Simulation summary

According to scalar-relativistic r2SCAN, an isolated pair of neutral Se and Re atoms (lowest electronic state found, the interaction energy over the bare nuclei's repulsion) (remark: not checked against measurements; lacks spin-orbit coupling, which matters here) has a Coulomb screening factor for atoms 1.6 Å apart of 0.000399, a Coulomb screening factor for atoms 1.8 Å apart of 3.41e-05, a Coulomb screening factor for atoms 2 Å apart of -0.000152 and a Coulomb screening factor for atoms 2.2 Å apart of -0.000228.

According to scalar-relativistic r2SCAN, the isolated neutral Se–Ir diatomic system (lowest-energy state found, ratio of the interatomic potential to the unscreened nuclear repulsion) (remark: not checked against measurements) has a Coulomb screening factor for atoms 0.35 Å apart of 0.0831, a Coulomb screening factor for atoms 0.4 Å apart of 0.0651, a Coulomb screening factor for atoms 0.45 Å apart of 0.0517, a Coulomb screening factor for atoms 0.5 Å apart of 0.0410, a Coulomb screening factor for atoms 0.6 Å apart of 0.0257 and a Coulomb screening factor for atoms 0.7 Å apart of 0.0168.

According to scalar-relativistic r2SCAN, an isolated pair of neutral Cr and Kr atoms (lowest electronic state found, the interaction energy over the bare nuclei's repulsion) (remark: not checked against measurements) has a Coulomb screening factor for atoms 1.2 Å apart of 0.00521, a Coulomb screening factor for atoms 1.3 Å apart of 0.00380, a Coulomb screening factor for atoms 1.4 Å apart of 0.00279, a Coulomb screening factor for atoms 1.5 Å apart of 0.00204, a Coulomb screening factor for atoms 1.6 Å apart of 0.00150 and a Coulomb screening factor for atoms 1.8 Å apart of 0.000827.

According to scalar-relativistic r2SCAN, an isolated pair of neutral Cl and Ag atoms (lowest electronic state found, the interaction energy over the bare nuclei's repulsion) (remark: not checked against measurements) has a Coulomb screening factor for atoms 0.25 Å apart of 0.184, a Coulomb screening factor for atoms 0.3 Å apart of 0.147, a Coulomb screening factor for atoms 0.35 Å apart of 0.119, a Coulomb screening factor for atoms 0.4 Å apart of 0.0946, a Coulomb screening factor for atoms 0.45 Å apart of 0.0765 and a Coulomb screening factor for atoms 0.5 Å apart of 0.0628.

At the scalar-relativistic r2SCAN level, the isolated neutral Li–Rh diatomic system (lowest-energy state found, ratio of the interatomic potential to the unscreened nuclear repulsion) (remark: not checked against measurements) shows a Coulomb screening factor for atoms 1.4 Å apart of 0.00196, a Coulomb screening factor for atoms 1.5 Å apart of 0.00106, a Coulomb screening factor for atoms 1.6 Å apart of 0.000368, a Coulomb screening factor for atoms 1.8 Å apart of -0.000691 and a Coulomb screening factor for atoms 2 Å apart of -0.00145.

At the scalar-relativistic r2SCAN level, the isolated neutral Mg–P diatomic system (lowest-energy state found, ratio of the interatomic potential to the unscreened nuclear repulsion) (remark: not checked against measurements) shows a Coulomb screening factor for atoms 1.5 Å apart of 0.00499, a Coulomb screening factor for atoms 1.6 Å apart of 0.00349, a Coulomb screening factor for atoms 1.8 Å apart of 0.00125, a Coulomb screening factor for atoms 2 Å apart of 2.42e-05 and a Coulomb screening factor for atoms 2.2 Å apart of -0.000496.

At the scalar-relativistic r2SCAN level, the isolated neutral Xe–Ba diatomic system (lowest-energy state found, ratio of the interatomic potential to the unscreened nuclear repulsion) (remark: not checked against measurements) shows a Coulomb screening factor for atoms 0.35 Å apart of 0.0855, a Coulomb screening factor for atoms 0.4 Å apart of 0.0677, a Coulomb screening factor for atoms 0.45 Å apart of 0.0545, a Coulomb screening factor for atoms 0.5 Å apart of 0.0440, a Coulomb screening factor for atoms 0.6 Å apart of 0.0290 and a Coulomb screening factor for atoms 0.7 Å apart of 0.0206.

At the scalar-relativistic r2SCAN level, an isolated pair of neutral Be and Bi atoms (lowest electronic state found, the interaction energy over the bare nuclei's repulsion) (remark: not checked against measurements) shows a Coulomb screening factor for atoms 0.15 Å apart of 0.299, a Coulomb screening factor for atoms 0.2 Å apart of 0.223, a Coulomb screening factor for atoms 0.25 Å apart of 0.174, a Coulomb screening factor for atoms 0.3 Å apart of 0.138, a Coulomb screening factor for atoms 0.35 Å apart of 0.111 and a Coulomb screening factor for atoms 0.4 Å apart of 0.0895.

At the scalar-relativistic r2SCAN level, the isolated neutral Se–Ru diatomic system (lowest-energy state found, ratio of the interatomic potential to the unscreened nuclear repulsion) (remark: not checked against measurements) shows a Coulomb screening factor for atoms 1.3 Å apart of 0.00239, a Coulomb screening factor for atoms 1.4 Å apart of 0.00152, a Coulomb screening factor for atoms 1.5 Å apart of 0.000909, a Coulomb screening factor for atoms 1.6 Å apart of 0.000487, a Coulomb screening factor for atoms 1.8 Å apart of -4.2e-05 and a Coulomb screening factor for atoms 2 Å apart of -0.000299.

At the scalar-relativistic r2SCAN level, the isolated neutral Xe–Xe diatomic system (lowest-energy state found, ratio of the interatomic potential to the unscreened nuclear repulsion) (remark: this method missed its lab check on noble gases' repulsion below 80 eV) shows a Coulomb screening factor for atoms 2.4 Å apart of 0.000337, a Coulomb screening factor for atoms 2.6 Å apart of 0.000209, a Coulomb screening factor for atoms 2.8 Å apart of 0.000126, a Coulomb screening factor for atoms 3 Å apart of 7.38e-05, a Coulomb screening factor for atoms 3.25 Å apart of 3.59e-05 and a Coulomb screening factor for atoms 3.5 Å apart of 1.62e-05.

At the scalar-relativistic r2SCAN level, the isolated neutral Mn–Nb diatomic system (lowest-energy state found, ratio of the interatomic potential to the unscreened nuclear repulsion) (remark: not checked against measurements) shows a Coulomb screening factor for atoms 1.2 Å apart of 0.00237, a Coulomb screening factor for atoms 1.3 Å apart of 0.00131, a Coulomb screening factor for atoms 1.4 Å apart of 0.000622, a Coulomb screening factor for atoms 1.5 Å apart of 0.000204, a Coulomb screening factor for atoms 1.6 Å apart of -2.79e-05 and a Coulomb screening factor for atoms 1.8 Å apart of -0.000223.

According to scalar-relativistic r2SCAN, the isolated neutral P–Ir diatomic system (lowest-energy state found, ratio of the interatomic potential to the unscreened nuclear repulsion) (remark: not checked against measurements) has a Coulomb screening factor for atoms 0.6 Å apart of 0.0323, a Coulomb screening factor for atoms 0.7 Å apart of 0.0222 and a Coulomb screening factor for atoms 0.8 Å apart of 0.0155.